Computed values

optB88-vdW//rev-vdW-DF2 predicts that CO2_ads on ruthenium (10-11) (remark: the same calculation in rev-vdW-DF2 missed its lab check) has an adsorption energy (negative if bound) of -0.79 eV and a formation energy (against H2O(g), CH4(g) and H2(g)) of 1.08 eV.

rev-vdW-DF2 gives atomic I adsorbed on Ru/Si-terminated CsCl-type RuSi(110) (remark: this method missed its lab check) an adsorption energy (negative if bound) of -2.73 eV and a formation energy (against HI(g) and H2(g)) of -1.60 eV.

HSE06-D3//r2SCAN+rVV10 gives aniline adsorbed on bare hexagonal La2O3(0001) (coverage 0.83 per nm², intact) an adsorption energy (negative if bound) of -1.30 eV.

optB88-vdW//rev-vdW-DF2 predicts that MoOCl4 adsorbed on Mo(110) precovered with 7.1 CH3 per nm² (1.12 nm² cell) (remark: the same calculation in rev-vdW-DF2 missed its lab check on clean surfaces; the layer rearranges into a higher form than its reference, and a lower one may exist) has an adsorption energy (negative if bound) of -2.98 eV.

RPA@PBEsol//r2SCAN+rVV10 predicts that SiMe3Cl adsorbed on hydroxylated anatase TiO2(001), with 4.7 terminal OH per nm² (coverage 0.78 per nm², intact) (remark: not checked against measurements; the real surface's reconstruction is left out) has an adsorption energy (negative if bound) of -0.48 eV.

vdW-DF2 predicts that EtCOOH adsorbed on TiN(111), with a full layer of O in the places of the next N (coverage 1.08 per nm², intact) (remark: not checked against measurements; an idealized termination; at best metastable, as a reacted form is lower in r2SCAN+rVV10; a bond of the surface opens) has an adsorption energy (negative if bound) of -1.25 eV.

RPBE-D3//r2SCAN+rVV10 predicts that Y(MeCp)3 adsorbed on hydroxylated α-Al2O3(0001), with 15.3 bridging OH per nm² (coverage 0.73 per nm², intact) (remark: not checked against measurements) has an adsorption energy (negative if bound) of -0.99 eV.

r2SCAN+rVV10//rev-vdW-DF2 gives atomic Cl adsorbed on Si-terminated NbSi2(10-12) (remark: the same calculation in rev-vdW-DF2 missed its lab check) an adsorption energy (negative if bound) of -3.81 eV and a formation energy (against HCl(g) and H2(g)) of -1.54 eV.

HSE06-D3//r2SCAN+rVV10 predicts that Pt(MeCp)Me3 adsorbed on β-Si3N4(0001) with 6.0 NH2 and 6.0 NH per nm² (coverage 0.67 per nm², intact) (remark: not checked against measurements) has an adsorption energy (negative if bound) of -0.70 eV.

HSE06-D3//r2SCAN+rVV10 predicts that SiMe3Cl adsorbed on α-cristobalite SiO2(101) with 4.9 F per nm² (coverage 0.61 per nm², intact) (remark: not checked against measurements) has an adsorption energy (negative if bound) of -0.48 eV.

RPA@PBEsol//r2SCAN+rVV10 predicts that AlCl3 on the 2×1 Ge(100) surface, each dimer half OH- and half H-terminated, with the OH ends all on one side of the row (coverage 0.78 per nm², intact) (remark: not checked against measurements; counts from the monomer, though the vapour can be largely dimers) has an adsorption energy (negative if bound) of -2.19 eV.

optB88-vdW//rev-vdW-DF2 gives CH3OH adsorbed on RhAl(110) exposing both Al and Rh atoms (remark: the same calculation in rev-vdW-DF2 missed its lab check) an adsorption energy (negative if bound) of -0.75 eV and a formation energy (against CH4(g), H2O(g) and H2(g)) of 0.40 eV.

RPBE//rev-vdW-DF2 gives CH3C(CH2)OH_ads on cobalt (0001) (remark: the same calculation in rev-vdW-DF2 missed its lab check) an adsorption energy (negative if bound) of 0.15 eV and a formation energy (against CH4(g), H2O(g) and H2(g)) of 3.86 eV.

r2SCAN+rVV10//rev-vdW-DF2 predicts that PF3 adsorbed on PF3-covered Rh(111) (initial coverage 3.0 per nm²) (1.01 nm² cell) (remark: the same calculation in rev-vdW-DF2 missed its lab check on clean surfaces; the slab's lower magnetic state isn't used) has an adsorption energy (negative if bound) of -2.38 eV and a change in adsorption energy from the clean surface (positive if weaker) of -0.11 eV.

r2SCAN+rVV10//rev-vdW-DF2 gives CoCp(CO)2 adsorbed on Si-terminated CoSi2(111) (remark: the same calculation in rev-vdW-DF2 missed its lab check) an adsorption energy (negative if bound) of -1.62 eV and a formation energy (against Co(s), CH4(g), H2O(g) and H2(g)) of 9.60 eV.

HSE06-D3//r2SCAN+rVV10 predicts that atomic S adsorbed on a free monolayer of MoS2 (coverage 0.72 per nm²) (remark: not checked against measurements) has an adsorption energy (negative if bound) of -2.08 eV.